Computed values

Si(100)-(2×1)-H with singly H-terminated dimer atoms, reaction Si-H* + SiMe3(OMe) → Si-SiMe3* + MeOH (ligand exchange on a hydrogen-ended surface), 1.18 nm² supercell
functional: r2SCAN+rVV10
ZPE contribution to the surface reaction barrier Ea, referenced to the adsorbed reactant: 0.04 eV
ZPE correction to the transition state energy, referenced to the separated reactants: 0.04 eV
change in zero-point energy on adsorption, before reaction: 0.00 eV
change in zero-point energy from the separated reactants to the separated products: 0.08 eV

amorphous SiO2 surface bearing 4.1 OH per square nanometre, etch step (*O)3Si(OH) + H2O(g) → (*O)2Si(OH)2 + *OH (H2O breaking the Si-O back bond), at one SiO₄ unit with initial-state Si–O distances of 1.59, 1.61, 1.64 and 1.65 Å, lateral cell area 1.45 nm²
functional: r2SCAN+rVV10
remark: one patch of a glass that a learned potential made; one site of one small amorphous model; the surface is metastable, as it has a lower form
zero-point energy contribution to the activation energy from the adsorbed state: -0.04 eV
ZPE correction to the transition-state energy (vs. separated reactants): 0.07 eV
ZPVE correction to the adsorption energy before reaction: 0.11 eV
zero-point vibrational energy correction to the reaction energy, separated reactants to product: 0.08 eV